compound & system & functional & remark & Bader charge of C (ground state) [e] & Bader charge of C (with the core hole, counting its charge) [e] & adsorbate's gain of Bader electrons with the core hole (which overstates the charge transfer) \\
\hline
(OH + H)/Ge(100)-(2×1) (one pair per dimer, all OH on one side of the row) & C atom (in C2H6Al; bonded to 3 H and Al; one of 2 alike) of the adsorbed product of the step O-H* + AlMe3 → O-AlMe2* + CH4, surface coverage 0.78 nm⁻² & r2SCAN on r2SCAN+rVV10 geometries & the product may have lower forms & -0.61 & -1.31 & 0.10 \\